Simulation summary

With r2SCAN meta-GGA, we obtain for the V_Y× defect in YNi₄Al (Cmmm) (36-atom simulation cell, with respect to the elemental phases) a defect formation enthalpy ΔHf of 4.66 eV.
Calculations on the Hᵢ× defect in Cd₄ZnS₃Se₂ (Cm) (30-atom simulation cell, with respect to the elemental phases) with r²SCAN+SOC (remark: doubtful: it includes the strain energy of another functional's geometry) yield a defect formation enthalpy ΔHf of 2.14 eV.
Calculations on a neutral Ge vacancy in HfZrGe2 (R-3m) (52-atom cell, from the pure elements) with HSE06 hybrid DFT (remark: doubtful: it includes the strain energy of another functional's geometry) yield a defect formation enthalpy ΔHf of 2.59 eV.
Calculations on the V_Au× defect (site 1 of 4) in La₃Au₈Al₃ (P1̄) (28-atom simulation cell, with respect to the elemental phases) with SOGGA (remark: doubtful: it includes the strain energy of another functional's geometry) yield a defect formation enthalpy ΔHf of 1.37 eV.